Calculated properties

We ran optB86b-vdW on Sn substituting for Bi in BiSb5Te9 (P3m1) (1 in 4) (remark: doubtful: it includes the strain energy of another functional's geometry) and found that its substitution energy is 0.01 eV.
When substitutional Pt on the Fe site in spinel MnFe2O4 (site fraction 1/8) is calculated with PBEsol+DMFT, the largest local d moment surviving at long times in the paramagnet is 4.813 μB and the largest instantaneous d-electron local moment is 4.832 μB.
When an isolated sheet of monoclinic WSSe (Pm, No. 6) (1-layer slab) is calculated with rVV10, the CBM depth below vacuum is 3.90 eV.
When neutral antisite Sc on the Y sublattice in tetragonal Y2Sc2O (P4/mmm, No. 123) (30-atom supercell) is calculated with HISS, the near-Fermi-level density of states (DOS, window half-width ≈ 0.4 eV) is 0.674 states/eV per atom.
When the (11-20) face of rhombohedral MgCd2ZnS4 (R3m, No. 160) (8.0-Å-thick slab) is calculated with DFT (r2SCAN), the E_vac − E_VBM is 6.39 eV.
When a neutral Si monovacancy (site 3 of 8) in monoclinic Sn3Si8C3 (Cm, No. 8) (vs. pure elements, 42 atoms/cell) is calculated with PET-OMAD-S (machine-learned potential), the formation energy is -0.24 eV.
We ran DFT (PBEsol) on a neutral H vacancy in NaCu2H2Se2O10 (C2/m) (34-atom cell) and found that its net spin magnetic moment per cell is 1 μB and its maximum atom-resolved spin moment is 0.256 μB.
We ran r²SCAN+D3(BJ)-ATM on the (11-20) face of trigonal Ga3N2P (P3m1, No. 156) (10.2-Å-thick slab) and found that its CBM depth below vacuum is 4.31 eV.